Simulation summary

binary-encounter-Bethe (BEB) theory on G0W0 levels//ωB97X-D3(BJ) gives gaseous SiCl3(NEt2) (name: trichloro(diethylamino)silane) (remark: this method missed its lab check) a peak electron-impact total ionization cross section (TICS) of 26.5 Å².
binary-encounter-Bethe (BEB) theory on Hartree-Fock orbitals with an ωB97M-V threshold gives gaseous AlMe2(NiPr2) (name: (diisopropylamido)dimethylaluminium) (remark: this method missed its lab check) a peak electron-impact total ionization cross section (TICS) of 27.0 Å².
binary-encounter-Bethe (BEB) theory on G0W0 levels//ωB97X-D3(BJ) gives gaseous Sn(MeCp)2 (name: bis(methylcyclopentadienyl)tin) (remark: this method missed its lab check) a peak electron-impact total ionization cross section (TICS) of 35.8 Å².
binary-encounter-Bethe (BEB) theory on G0W0 levels//ωB97X-D3(BJ) gives gaseous MoCpH(CO)2 (name: dicarbonyl(cyclopentadienyl)hydridomolybdenum) (remark: not checked against measurements; a ground state's spin is unsure) a peak electron-impact total ionization cross section (TICS) of 24.9 Å² and an electron energy at the ionization cross section maximum of 75 eV.
binary-encounter-Bethe (BEB) theory on G0W0 levels//ωB97X-D3(BJ) gives gaseous SeH(OiPr) (name: hydrido(isopropoxo)selenium) (remark: this method missed its lab check) a peak electron-impact total ionization cross section (TICS) of 15.1 Å².
binary-encounter-Bethe (BEB) theory on G0W0 levels//ωB97X-D3(BJ) gives gaseous YCp3 (name: tris(cyclopentadienyl)yttrium) (remark: not checked against measurements) a peak electron-impact total ionization cross section (TICS) of 41.9 Å² and an electron energy at the ionization cross section maximum of 70 eV.
binary-encounter-Bethe (BEB) theory on G0W0 levels//ωB97X-D3(BJ) predicts that gaseous W(CO)(NO) (name: carbonyl(nitrosyl)tungsten) (remark: not checked against measurements) has a peak electron-impact total ionization cross section (TICS) of 13.6 Å² and an electron energy at the ionization cross section maximum of 74 eV.
binary-encounter-Bethe (BEB) theory on Hartree-Fock orbitals with an ωB97M-V threshold gives gaseous ZnCl(OSiH3) (name: chloro(siloxo)zinc) (remark: this method missed its lab check) a peak electron-impact total ionization cross section (TICS) of 11.0 Å².
binary-encounter-Bethe (BEB) theory on G0W0 levels//ωB97X-D3(BJ) gives gaseous V(SH)3 (name: tris(sulfanyl)vanadium) (remark: not checked against measurements) a peak electron-impact total ionization cross section (TICS) of 16.6 Å² and an electron energy at the ionization cross section maximum of 65 eV.
binary-encounter-Bethe (BEB) theory on Hartree-Fock orbitals with an ωB97M-V threshold predicts that gaseous PCl2(OSiMe3) (name: dichloro(trimethylsiloxy)phosphine) (remark: this method missed its lab check) has a peak electron-impact total ionization cross section (TICS) of 21.4 Å².
binary-encounter-Bethe (BEB) theory on Hartree-Fock orbitals with an ωB97M-V threshold predicts that gaseous Ga(allyl)2 (name: bis(allyl)gallium) (remark: this method missed its lab check) has a peak electron-impact total ionization cross section (TICS) of 18.3 Å².
binary-encounter-Bethe (BEB) theory on G0W0 levels//ωB97X-D3(BJ) gives gaseous AlH2(NMe3) (name: dihydrido(trimethylamine)aluminium) (remark: this method missed its lab check) a peak electron-impact total ionization cross section (TICS) of 15.9 Å².
binary-encounter-Bethe (BEB) theory on Hartree-Fock orbitals with an ωB97M-V threshold gives gaseous CoH(iPr-amd) (name: (N,N'-diisopropylacetamidinato)hydridocobalt) (remark: not checked against measurements; its ionization threshold is unsure) a peak electron-impact total ionization cross section (TICS) of 26.6 Å² and an electron energy at the ionization cross section maximum of 81 eV.
binary-encounter-Bethe (BEB) theory on G0W0 levels//ωB97X-D3(BJ) predicts that gaseous CHFClI (name: chlorofluoroiodomethane) (remark: this method missed its lab check) has a peak electron-impact total ionization cross section (TICS) of 11.5 Å².
binary-encounter-Bethe (BEB) theory on Hartree-Fock orbitals with an ωB97M-V threshold predicts that gaseous PtCl2(PMe3) (name: dichloro(trimethylphosphine)platinum) (remark: not checked against measurements) has a peak electron-impact total ionization cross section (TICS) of 23.6 Å² and an electron energy at the ionization cross section maximum of 74 eV.
binary-encounter-Bethe (BEB) theory on Hartree-Fock orbitals with an ωB97M-V threshold gives gaseous GeMe3(CF3) (name: trimethyl(trifluoromethyl)germane) (remark: this method missed its lab check; its ionization threshold is unsure) a peak electron-impact total ionization cross section (TICS) of 15.4 Å².